Relaxed structures from a DFT study of Li on Ga's site at the threading edge (a-type) dislocation in GaN (P63mc)

They can include metastable forms and reference structures, such as a clean host or a free molecule. Learned potentials proposed many of the starting structures, and made any amorphous part.

The defect in the dipole's cell (Ga339LiN340, charge +2, net moment 2 μB), relaxed in r2SCAN:
680
Lattice="27.1075 0 -0.0001 1.6682 27.6389 -0.0003 0 0 10.3674" pbc="T T T"
Ga 19.452 0.176 0
Ga 22.806 0.2 0.002
Ga 16.073 0.314 0.001
Ga 26.231 0.37 0.003
Ga 2.53 0.541 0.001
Ga 12.676 0.512 0
Ga 5.926 0.688 0.001
Ga 9.287 0.679 0
Ga 4.156 3.288 -0.001
Ga 7.614 3.453 0.001
Ga 3.332 8.755 -0.001
Ga 22.707 11.126 -0.001
Ga 19.634 11.16 -0.001
Ga 21.183 13.884 0
Ga 24.222 13.924 0
Ga 19.763 16.776 0
Ga 16.796 17.039 0
Ga 13.787 17.242 -0.001
Ga 4.533 17.352 0.001
Ga 7.63 17.416 -0.001
Ga 10.728 17.377 -0.001
Li 23.925 19.934 0.004
Ga 26.824 19.873 0.007
Ga 2.873 20.053 0.002
Ga 6.036 20.15 -0.001
Ga 28.205 22.699 0.004
Ga 4.357 22.836 -0.001
Ga 22.779 25.049 0.013
Ga 19.346 25.179 0.005
Ga 26.302 25.298 0.011
Ga 2.582 25.448 0.001
Ga 15.939 25.387 0
Ga 5.94 25.58 -0.001
Ga 9.262 25.62 -0.001
Ga 12.582 25.551 -0.001
Ga 25.09 22.648 0.112
N 18.026 8.43 1.946
N 21.159 8.365 1.946
N 24.303 8.399 1.946
N 27.418 8.537 1.945
N 14.933 8.582 1.946
N 3.34 8.772 1.939
N 11.915 8.798 1.938
N 6.157 9.175 1.895
N 9.106 9.191 1.893
N 22.706 11.143 1.938
N 19.638 11.174 1.938
N 16.606 11.333 1.941
N 25.76 11.257 1.938
N 1.643 11.506 1.94
N 13.614 11.547 1.939
N 4.58 11.806 1.926
N 10.682 11.829 1.926
N 7.63 11.939 1.923
N 21.182 13.903 1.928
N 24.206 13.957 1.929
N 18.183 14.073 1.936
N 15.205 14.307 1.94
N 27.162 14.252 1.94
N 3.037 14.496 1.935
N 12.225 14.53 1.936
N 6.085 14.646 1.934
N 9.175 14.657 1.934
N 22.696 16.619 1.905
N 19.743 16.774 1.925
N 25.569 17.001 1.94
N 16.796 17.062 1.941
N 1.469 17.209 1.937
N 13.791 17.26 1.94
N 4.526 17.361 1.94
N 7.628 17.421 1.94
N 10.731 17.386 1.94
N 21.352 19.436 1.885
N 18.501 19.795 1.931
N 26.872 19.903 1.939
N 15.457 19.978 1.94
N 2.88 20.055 1.945
N 6.036 20.147 1.946
N 12.35 20.104 1.944
N 9.202 20.164 1.945
N 24.958 22.503 1.948
N 19.459 0.145 1.969
N 22.807 0.165 1.97
N 16.08 0.279 1.967
N 26.224 0.329 1.964
N 2.526 0.507 1.964
N 12.679 0.481 1.966
N 5.924 0.668 1.97
N 9.287 0.661 1.97
N 17.824 2.912 1.962
N 21.136 2.869 1.961
N 24.463 2.918 1.962
N 0.737 3.065 1.962
N 14.472 3.053 1.964
N 4.155 3.259 1.968
N 11.068 3.259 1.969
N 7.614 3.45 1.982
N 19.518 5.616 1.955
N 22.777 5.609 1.955
N 16.255 5.704 1.958
N 26.059 5.687 1.958
N 2.283 5.853 1.963
N 12.946 5.87 1.964
N 5.698 6.13 1.977
N 9.537 6.146 1.976
N 23.821 19.905 2.043
N 20.805 22.33 1.976
N 17.416 22.592 1.96
N 28.201 22.679 1.954
N 4.358 22.82 1.954
N 14.125 22.767 1.955
N 7.615 22.886 1.954
N 10.866 22.868 1.954
N 22.8 25.006 1.984
N 19.357 25.134 1.974
N 26.28 25.238 1.969
N 2.578 25.414 1.961
N 15.943 25.355 1.963
N 12.583 25.53 1.962
N 5.937 25.557 1.961
N 9.261 25.601 1.962
Ga 19.472 2.003 2.591
Ga 22.802 2.02 2.591
Ga 16.121 2.124 2.592
Ga 26.183 2.165 2.592
Ga 2.481 2.343 2.595
Ga 12.732 2.321 2.595
Ga 5.911 2.522 2.599
Ga 9.313 2.517 2.599
Ga 21.144 4.713 2.59
Ga 17.868 4.756 2.59
Ga 24.43 4.76 2.59
Ga 0.651 4.896 2.592
Ga 14.565 4.89 2.591
Ga 4.042 5.088 2.599
Ga 11.187 5.092 2.598
Ga 7.612 5.306 2.637
Ga 22.74 7.447 2.591
Ga 16.431 7.541 2.591
Ga 19.574 7.455 2.591
Ga 25.902 7.522 2.592
Ga 1.914 7.67 2.593
Ga 13.336 7.691 2.591
Ga 4.929 7.882 2.592
Ga 10.331 7.896 2.59
Ga 21.164 10.195 2.591
Ga 24.264 10.23 2.592
Ga 18.078 10.264 2.591
Ga 15.042 10.425 2.591
Ga 27.328 10.373 2.592
Ga 3.214 10.615 2.59
Ga 12.05 10.641 2.589
Ga 6.134 10.971 2.593
Ga 9.132 10.984 2.592
Ga 19.638 12.993 2.59
Ga 22.708 12.959 2.591
Ga 25.763 13.082 2.59
Ga 16.625 13.17 2.589
Ga 1.624 13.353 2.588
Ga 13.644 13.394 2.588
Ga 4.599 13.622 2.591
Ga 10.669 13.645 2.591
Ga 7.633 13.742 2.592
Ga 21.175 15.697 2.587
Ga 24.238 15.757 2.587
Ga 18.186 15.896 2.589
Ga 27.148 16.1 2.587
Ga 15.227 16.152 2.588
Ga 3.04 16.323 2.59
Ga 12.226 16.36 2.589
Ga 6.092 16.466 2.591
Ga 9.172 16.478 2.59
Ga 22.717 18.35 2.621
Ga 19.81 18.574 2.571
Ga 16.903 18.905 2.586
Ga 25.415 18.855 2.572
Ga 1.374 19.036 2.585
Ga 13.862 19.096 2.587
Ga 4.486 19.189 2.588
Ga 7.624 19.25 2.588
Ga 10.76 19.217 2.588
Ga 22.214 21.05 2.609
Ga 18.99 21.591 2.585
Ga 26.597 21.724 2.572
Ga 15.71 21.803 2.584
Ga 2.764 21.885 2.584
Ga 12.465 21.936 2.586
Ga 6.004 21.98 2.587
Ga 9.235 21.997 2.587
Ga 21.031 24.18 2.594
Ga 24.59 24.264 2.588
Ga 17.586 24.424 2.589
Ga 28.034 24.508 2.584
Ga 14.22 24.603 2.588
Ga 4.292 24.654 2.588
Ga 7.609 24.724 2.589
Ga 10.905 24.707 2.589
Ga 22.8 26.893 2.593
Ga 19.408 26.99 2.592
Ga 26.219 27.072 2.589
Ga 2.528 27.248 2.591
Ga 16.004 27.195 2.591
Ga 5.922 27.399 2.592
Ga 9.272 27.448 2.592
Ga 12.618 27.374 2.592
Ga 7.636 8.438 2.717
N 21.146 4.729 4.548
N 17.869 4.773 4.549
N 24.432 4.781 4.548
N 16.433 7.539 4.537
N 19.575 7.457 4.538
N 22.741 7.452 4.538
N 25.902 7.525 4.537
N 1.909 7.667 4.532
N 13.344 7.683 4.532
N 4.916 7.867 4.524
N 10.348 7.878 4.522
N 7.638 8.155 4.513
N 21.163 10.19 4.533
N 24.27 10.224 4.532
N 18.07 10.252 4.532
N 15.032 10.405 4.533
N 27.341 10.357 4.531
N 3.23 10.595 4.53
N 12.037 10.619 4.53
N 6.153 10.925 4.511
N 9.117 10.938 4.51
N 19.625 12.977 4.526
N 22.711 12.951 4.527
N 16.61 13.148 4.53
N 25.782 13.065 4.526
N 1.644 13.329 4.53
N 13.626 13.368 4.531
N 4.617 13.596 4.524
N 10.653 13.617 4.524
N 7.634 13.718 4.52
N 21.16 15.676 4.511
N 24.251 15.741 4.511
N 18.175 15.879 4.526
N 15.215 16.127 4.532
N 27.162 16.077 4.529
N 3.052 16.305 4.53
N 12.215 16.339 4.531
N 6.098 16.45 4.529
N 9.168 16.461 4.529
N 22.696 18.319 4.514
N 19.779 18.563 4.493
N 25.465 18.839 4.526
N 16.893 18.884 4.532
N 1.391 19.028 4.533
N 13.858 19.081 4.536
N 4.492 19.182 4.537
N 7.626 19.244 4.536
N 10.758 19.208 4.536
N 26.628 21.72 4.533
N 15.717 21.804 4.549
N 2.764 21.89 4.545
N 12.469 21.94 4.546
N 6.003 21.987 4.545
N 9.236 22.003 4.545
N 19.472 2.025 4.556
N 22.807 2.045 4.556
N 16.118 2.153 4.555
N 26.186 2.201 4.553
N 2.485 2.381 4.558
N 12.728 2.355 4.559
N 9.31 2.544 4.569
N 5.914 2.551 4.568
N 0.651 4.925 4.55
N 14.566 4.913 4.551
N 4.045 5.123 4.562
N 11.185 5.124 4.562
N 7.615 5.325 4.596
N 22.224 21.081 4.563
N 19.001 21.585 4.557
N 21.038 24.208 4.571
N 24.595 24.322 4.552
N 17.59 24.447 4.557
N 28.035 24.537 4.554
N 14.221 24.623 4.553
N 4.292 24.677 4.552
N 7.609 24.742 4.551
N 10.905 24.724 4.551
N 22.804 26.913 4.567
N 19.407 27.02 4.561
N 26.223 27.114 4.555
N 16.001 27.226 4.557
N 2.531 27.285 4.555
N 5.925 27.429 4.557
N 12.615 27.401 4.558
N 9.272 27.472 4.558
Ga 19.454 0.174 5.184
Ga 22.807 0.2 5.186
Ga 16.075 0.31 5.184
Ga 26.232 0.372 5.186
Ga 2.532 0.543 5.185
Ga 12.677 0.511 5.184
Ga 5.927 0.689 5.184
Ga 9.288 0.68 5.184
Ga 17.823 2.934 5.181
Ga 21.136 2.891 5.182
Ga 24.464 2.947 5.182
Ga 0.738 3.098 5.182
Ga 14.472 3.078 5.181
Ga 4.156 3.289 5.183
Ga 11.069 3.285 5.182
Ga 7.615 3.453 5.185
Ga 19.52 5.625 5.179
Ga 22.775 5.62 5.179
Ga 16.26 5.71 5.178
Ga 26.054 5.699 5.178
Ga 2.275 5.862 5.176
Ga 12.956 5.873 5.175
Ga 5.701 6.138 5.175
Ga 9.534 6.153 5.174
Ga 18.027 8.42 5.181
Ga 21.159 8.36 5.181
Ga 24.301 8.395 5.181
Ga 27.414 8.526 5.182
Ga 14.939 8.566 5.181
Ga 3.331 8.757 5.183
Ga 11.927 8.78 5.182
Ga 6.187 9.133 5.171
Ga 9.08 9.148 5.17
Ga 22.707 11.13 5.182
Ga 19.631 11.156 5.182
Ga 25.769 11.241 5.182
Ga 16.598 11.312 5.181
Ga 1.651 11.486 5.18
Ga 13.608 11.526 5.18
Ga 4.597 11.785 5.179
Ga 10.667 11.807 5.179
Ga 7.631 11.924 5.18
Ga 21.171 13.878 5.183
Ga 24.221 13.937 5.182
Ga 18.168 14.05 5.181
Ga 27.18 14.227 5.178
Ga 15.189 14.282 5.18
Ga 3.055 14.476 5.182
Ga 12.21 14.511 5.181
Ga 6.094 14.635 5.182
Ga 9.17 14.646 5.182
Ga 22.689 16.571 5.184
Ga 19.732 16.758 5.181
Ga 16.78 17.038 5.18
Ga 25.584 16.966 5.173
Ga 1.483 17.191 5.184
Ga 13.779 17.242 5.182
Ga 4.535 17.351 5.183
Ga 7.63 17.416 5.182
Ga 10.725 17.378 5.182
Ga 21.302 19.438 5.155
Ga 23.859 19.686 5.197
Ga 18.476 19.782 5.18
Ga 26.908 19.896 5.187
Ga 15.448 19.971 5.182
Ga 2.897 20.054 5.185
Ga 12.347 20.103 5.182
Ga 6.043 20.151 5.183
Ga 9.203 20.167 5.182
Ga 20.817 22.348 5.185
Ga 17.421 22.611 5.178
Ga 28.225 22.712 5.191
Ga 4.364 22.839 5.183
Ga 14.127 22.783 5.18
Ga 7.618 22.901 5.182
Ga 10.868 22.882 5.181
Ga 22.788 25.046 5.199
Ga 19.352 25.17 5.188
Ga 26.307 25.303 5.196
Ga 15.941 25.385 5.184
Ga 2.587 25.453 5.185
Ga 5.942 25.582 5.183
Ga 9.263 25.621 5.183
Ga 12.583 25.552 5.182
Ga 25.129 22.656 5.292
N 16.078 0.28 7.15
N 26.224 0.33 7.148
N 2.526 0.507 7.148
N 12.679 0.481 7.149
N 17.824 2.912 7.146
N 21.136 2.87 7.145
N 24.463 2.919 7.146
N 0.738 3.066 7.146
N 14.472 3.054 7.147
N 19.518 5.616 7.139
N 22.777 5.609 7.139
N 16.254 5.704 7.142
N 26.059 5.687 7.141
N 2.283 5.853 7.147
N 12.946 5.87 7.147
N 18.026 8.43 7.13
N 21.159 8.365 7.13
N 24.303 8.399 7.129
N 27.418 8.536 7.128
N 14.933 8.582 7.13
N 3.34 8.772 7.122
N 11.915 8.798 7.121
N 6.157 9.175 7.079
N 9.106 9.191 7.077
N 22.705 11.143 7.121
N 19.637 11.172 7.123
N 16.606 11.333 7.125
N 25.76 11.256 7.121
N 1.643 11.505 7.123
N 13.614 11.547 7.123
N 4.58 11.806 7.11
N 10.682 11.829 7.109
N 7.63 11.938 7.107
N 21.178 13.901 7.113
N 24.206 13.956 7.111
N 18.182 14.073 7.12
N 27.164 14.249 7.121
N 15.204 14.306 7.123
N 3.037 14.495 7.119
N 12.225 14.53 7.119
N 6.086 14.645 7.118
N 9.175 14.656 7.118
N 22.689 16.598 7.087
N 19.742 16.779 7.112
N 25.571 16.99 7.108
N 16.794 17.061 7.123
N 1.47 17.209 7.124
N 13.791 17.26 7.124
N 4.526 17.36 7.123
N 7.628 17.421 7.124
N 10.731 17.386 7.124
N 21.313 19.444 7.07
N 18.492 19.793 7.123
N 23.861 19.811 7.115
N 26.893 19.906 7.122
N 15.455 19.978 7.127
N 2.885 20.054 7.131
N 6.038 20.148 7.13
N 12.35 20.104 7.129
N 9.202 20.164 7.13
N 20.775 22.346 7.143
N 24.975 22.518 7.12
N 17.407 22.595 7.138
N 28.203 22.68 7.141
N 4.359 22.82 7.138
N 14.123 22.768 7.138
N 7.615 22.886 7.137
N 10.866 22.869 7.138
N 2.578 25.415 7.145
N 15.941 25.357 7.146
N 12.583 25.53 7.145
N 5.937 25.557 7.145
N 9.261 25.602 7.146
N 19.458 0.145 7.153
N 22.807 0.165 7.153
N 5.924 0.668 7.153
N 9.287 0.661 7.154
N 4.155 3.259 7.152
N 11.068 3.259 7.152
N 7.613 3.45 7.166
N 5.698 6.13 7.16
N 9.537 6.146 7.16
N 22.798 25.006 7.169
N 19.353 25.138 7.156
N 26.282 25.242 7.154
Ga 22.725 18.352 7.746
Ga 19.472 2.003 7.775
Ga 22.802 2.021 7.775
Ga 16.12 2.126 7.776
Ga 26.183 2.166 7.776
Ga 2.481 2.343 7.779
Ga 12.732 2.322 7.778
Ga 5.911 2.522 7.783
Ga 9.313 2.517 7.782
Ga 21.144 4.713 7.774
Ga 17.868 4.756 7.774
Ga 24.43 4.761 7.774
Ga 0.651 4.897 7.776
Ga 14.565 4.891 7.775
Ga 4.042 5.088 7.783
Ga 11.187 5.092 7.782
Ga 7.612 5.306 7.821
Ga 22.74 7.447 7.774
Ga 16.431 7.541 7.775
Ga 19.574 7.455 7.775
Ga 25.902 7.522 7.775
Ga 1.914 7.67 7.776
Ga 13.336 7.691 7.775
Ga 4.929 7.882 7.775
Ga 10.332 7.896 7.774
Ga 21.164 10.194 7.775
Ga 24.263 10.23 7.775
Ga 18.078 10.264 7.776
Ga 15.042 10.424 7.775
Ga 27.328 10.372 7.775
Ga 3.214 10.614 7.774
Ga 12.05 10.641 7.773
Ga 6.134 10.971 7.777
Ga 9.133 10.984 7.776
Ga 19.636 12.991 7.775
Ga 22.708 12.958 7.773
Ga 25.763 13.081 7.773
Ga 16.625 13.169 7.774
Ga 1.625 13.35 7.771
Ga 13.644 13.393 7.772
Ga 4.599 13.622 7.775
Ga 10.669 13.645 7.775
Ga 7.633 13.742 7.776
Ga 21.171 15.693 7.778
Ga 24.24 15.755 7.774
Ga 18.185 15.895 7.773
Ga 27.148 16.093 7.771
Ga 15.226 16.15 7.772
Ga 3.041 16.322 7.774
Ga 12.226 16.36 7.773
Ga 6.093 16.466 7.774
Ga 9.172 16.478 7.774
Ga 19.804 18.573 7.789
Ga 25.447 18.838 7.782
Ga 16.898 18.899 7.777
Ga 1.381 19.035 7.778
Ga 13.861 19.094 7.773
Ga 4.488 19.188 7.774
Ga 7.625 19.249 7.773
Ga 10.76 19.216 7.773
Ga 22.128 21.061 7.814
Ga 18.97 21.598 7.772
Ga 26.595 21.721 7.759
Ga 15.705 21.805 7.769
Ga 2.764 21.885 7.769
Ga 12.464 21.937 7.77
Ga 6.004 21.98 7.771
Ga 9.235 21.998 7.771
Ga 21.023 24.19 7.782
Ga 24.589 24.265 7.772
Ga 17.582 24.427 7.773
Ga 28.033 24.509 7.769
Ga 14.219 24.604 7.772
Ga 4.292 24.654 7.772
Ga 7.609 24.724 7.773
Ga 10.905 24.707 7.773
Ga 22.8 26.894 7.777
Ga 19.406 26.994 7.775
Ga 26.22 27.075 7.774
Ga 2.528 27.249 7.775
Ga 16.002 27.196 7.775
Ga 5.922 27.399 7.776
Ga 9.272 27.448 7.776
Ga 12.617 27.374 7.775
Ga 7.636 8.438 7.901
N 22.829 18.328 9.63
N 19.472 2.026 9.74
N 22.807 2.045 9.739
N 16.116 2.156 9.739
N 26.186 2.199 9.737
N 2.485 2.379 9.742
N 12.727 2.356 9.743
N 21.145 4.729 9.732
N 17.869 4.774 9.733
N 24.432 4.781 9.732
N 0.651 4.924 9.734
N 14.565 4.914 9.735
N 4.045 5.122 9.745
N 11.185 5.125 9.746
N 16.433 7.54 9.721
N 19.574 7.457 9.722
N 22.74 7.451 9.722
N 25.902 7.524 9.72
N 1.91 7.665 9.716
N 13.345 7.684 9.716
N 4.918 7.866 9.707
N 10.348 7.879 9.706
N 7.639 8.156 9.697
N 21.162 10.189 9.716
N 24.27 10.221 9.716
N 18.072 10.255 9.717
N 15.034 10.407 9.717
N 27.343 10.353 9.715
N 3.232 10.592 9.714
N 12.038 10.62 9.714
N 6.153 10.926 9.694
N 9.118 10.939 9.693
N 22.712 12.944 9.709
N 19.633 12.984 9.711
N 25.785 13.054 9.709
N 16.618 13.155 9.714
N 1.649 13.32 9.714
N 13.63 13.37 9.715
N 4.618 13.596 9.708
N 10.655 13.618 9.708
N 7.635 13.719 9.704
N 21.187 15.689 9.702
N 24.26 15.715 9.699
N 18.2 15.893 9.71
N 27.172 16.049 9.713
N 15.228 16.131 9.717
N 3.051 16.306 9.714
N 12.22 16.34 9.715
N 6.097 16.452 9.713
N 9.169 16.462 9.713
N 19.916 18.589 9.704
N 25.451 18.724 9.681
N 16.946 18.884 9.72
N 1.35 19.028 9.725
N 13.877 19.08 9.722
N 4.476 19.182 9.722
N 7.622 19.244 9.721
N 10.763 19.208 9.721
N 22.159 21.187 9.71
N 18.976 21.602 9.739
N 26.592 21.705 9.722
N 15.712 21.804 9.733
N 2.753 21.887 9.729
N 12.468 21.939 9.73
N 5.998 21.986 9.729
N 9.234 22.003 9.728
N 24.588 24.324 9.738
N 17.585 24.451 9.741
N 28.028 24.528 9.738
N 14.22 24.622 9.737
N 4.289 24.674 9.736
N 7.608 24.741 9.735
N 10.905 24.723 9.735
N 19.402 27.028 9.744
N 26.221 27.112 9.739
N 15.999 27.228 9.74
N 2.529 27.281 9.739
N 5.924 27.427 9.741
N 12.614 27.401 9.742
N 9.271 27.471 9.742
N 9.309 2.544 9.752
N 5.914 2.55 9.752
N 7.614 5.325 9.78
N 21.019 24.232 9.757
N 22.803 26.917 9.751
Ga 21.505 19.497 10.345
Ga 17.822 2.935 10.365
Ga 21.136 2.891 10.365
Ga 24.464 2.946 10.365
Ga 0.738 3.096 10.366
Ga 14.471 3.079 10.365
Ga 11.068 3.286 10.366
Ga 19.52 5.625 10.363
Ga 22.775 5.62 10.363
Ga 16.26 5.711 10.361
Ga 26.054 5.698 10.362
Ga 2.275 5.861 10.36
Ga 12.956 5.874 10.359
Ga 5.702 6.137 10.358
Ga 9.534 6.153 10.357
Ga 18.028 8.422 10.365
Ga 21.159 8.36 10.365
Ga 24.301 8.392 10.365
Ga 27.415 8.523 10.365
Ga 14.94 8.568 10.365
Ga 11.928 8.781 10.366
Ga 6.188 9.133 10.355
Ga 9.08 9.149 10.354
Ga 25.77 11.235 10.366
Ga 16.601 11.316 10.365
Ga 1.654 11.481 10.364
Ga 13.61 11.527 10.364
Ga 4.597 11.785 10.363
Ga 10.668 11.808 10.363
Ga 7.632 11.925 10.364
Ga 18.177 14.059 10.365
Ga 27.185 14.213 10.363
Ga 15.194 14.284 10.364
Ga 3.054 14.476 10.364
Ga 12.212 14.512 10.365
Ga 6.094 14.636 10.366
Ga 9.171 14.647 10.365
Ga 22.724 16.601 10.356
Ga 25.59 16.942 10.358
Ga 1.474 17.185 10.365
Ga 18.548 19.785 10.361
Ga 15.477 19.968 10.364
Ga 12.357 20.101 10.366
Ga 9.204 20.166 10.366
Ga 20.788 22.364 10.358
Ga 17.411 22.612 10.365
Ga 14.125 22.781 10.365
Ga 7.615 22.899 10.365
Ga 10.867 22.88 10.365
